Simulation summary

Formula  Symmetry  Functional  Result
CaTi2O4  Cmcm  r²SCAN+U  per-axis rms displacement of Ca atoms from equilibrium at 0 K 0.045 angstrom; per-axis rms displacement of Ti atoms from equilibrium at 0 K 0.039 angstrom; per-axis rms displacement of O atoms from equilibrium at 0 K 0.053 angstrom
ZnIn2Se4  P-42m  r²SCAN+rVV10  per-axis rms displacement of Zn atoms from equilibrium at 0 K 0.050 angstrom; per-axis rms displacement of In atoms from equilibrium at 0 K 0.042 angstrom; per-axis rms displacement of Se atoms from equilibrium at 0 K 0.045 angstrom
erniggliite (Tl2SnAs2S6)  -  r²SCAN+rVV10  per-axis rms displacement of Tl atoms from equilibrium at 0 K 0.051 angstrom; per-axis rms displacement of Sn atoms from equilibrium at 0 K 0.039 angstrom; per-axis rms displacement of As atoms from equilibrium at 0 K 0.046 angstrom; per-axis rms displacement of S atoms from equilibrium at 0 K 0.060 angstrom
SrLaGa3O7  Cmm2  DFT (r2SCAN)  per-axis rms displacement of Sr atoms from equilibrium at 0 K 0.043 angstrom; per-axis rms displacement of La atoms from equilibrium at 0 K 0.035 angstrom; per-axis rms displacement of Ga atoms from equilibrium at 0 K 0.038 angstrom; per-axis rms displacement of O atoms from equilibrium at 0 K 0.060 angstrom
L12 LaPd3  Pm-3m  DFT (r2SCAN)  per-axis rms displacement of La atoms from equilibrium at 0 K 0.035 angstrom; per-axis rms displacement of Pd atoms from equilibrium at 0 K 0.041 angstrom
Sr2AlO3F  P4/nmm  DFT (r2SCAN)  per-axis rms displacement of Sr atoms from equilibrium at 0 K 0.037 angstrom; per-axis rms displacement of Al atoms from equilibrium at 0 K 0.042 angstrom; per-axis rms displacement of O atoms from equilibrium at 0 K 0.054 angstrom; per-axis rms displacement of F atoms from equilibrium at 0 K 0.070 angstrom
Co(CH4N2S)2(SCN)2  P-1  r²SCAN+rVV10  per-axis rms displacement of Co atoms from equilibrium at 0 K 0.053 angstrom; per-axis rms displacement of C atoms from equilibrium at 0 K 0.064 angstrom; per-axis rms displacement of N atoms from equilibrium at 0 K 0.075 angstrom; per-axis rms displacement of H atoms from equilibrium at 0 K 0.148 angstrom; per-axis rms displacement of S atoms from equilibrium at 0 K 0.064 angstrom
ZnInGaTe4  I-4  r²SCAN+rVV10  per-axis rms displacement of Zn atoms from equilibrium at 0 K 0.051 angstrom; per-axis rms displacement of In atoms from equilibrium at 0 K 0.043 angstrom; per-axis rms displacement of Ga atoms from equilibrium at 0 K 0.047 angstrom; per-axis rms displacement of Te atoms from equilibrium at 0 K 0.041 angstrom